According to DFT (r2SCAN), a Co-for-Ni substitution (Co_{Ni}) in Al₄CuNiRu₂ (Cm) (1 in 4) has a lattice constant a of 5.714 Å, a lattice constant b of 5.716 Å, a lattice constant c of 6.884 Å, a mean distance from the doped site to its 8 nearest neighbours of 2.503 Å and a change in volume per atom of -0.268 %.